First-principles data

formula, symmetry, method, result
SrRhPd2B, P4/mmm, r2SCAN meta-GGA, mean Bader atomic volume of strontium 15.6 Å3; mean Bader atomic volume of rhodium 19.2 Å3; mean Bader atomic volume of palladium 18.8 Å3; mean Bader atomic volume of boron 7.5 Å3
Pb8MnSi6O21, R-3c, r2SCAN+U, mean Bader atomic volume of lead 24.0 Å3; mean Bader atomic volume of manganese 10.5 Å3; mean Bader atomic volume of silicon 2.8 Å3; mean Bader atomic volume of oxygen 15.1 Å3
ZrNb5Ru6, P2/m, r2SCAN meta-GGA, mean Bader atomic volume of zirconium 12.0 Å3; mean Bader atomic volume of niobium 13.5 Å3; mean Bader atomic volume of ruthenium 18.8 Å3
Ti6C5F, C2/m, r2SCAN meta-GGA, mean Bader atomic volume of titanium 8.2 Å3; mean Bader atomic volume of carbon 13.1 Å3; mean Bader atomic volume of fluorine 10.4 Å3
AsIF3, Pc, r2SCAN+rVV10, mean Bader atomic volume of arsenic 16.1 Å3; mean Bader atomic volume of iodine 39.8 Å3; mean Bader atomic volume of fluorine 16.6 Å3
Ba2Am(BO3)2, C2/m, r2SCAN meta-GGA, mean Bader atomic volume of barium 23.6 Å3; mean Bader atomic volume of americium 20.3 Å3; mean Bader atomic volume of boron 1.7 Å3; mean Bader atomic volume of oxygen 15.3 Å3
RbPdPuTe3, P2_1/m, r2SCAN+rVV10, mean Bader atomic volume of rubidium 28.6 Å3; mean Bader atomic volume of palladium 21.3 Å3; mean Bader atomic volume of plutonium 21.9 Å3; mean Bader atomic volume of tellurium 43.0 Å3
YIrC2, Amm2, r2SCAN meta-GGA, mean Bader atomic volume of yttrium 13.5 Å3; mean Bader atomic volume of iridium 19.6 Å3; mean Bader atomic volume of carbon 10.6 Å3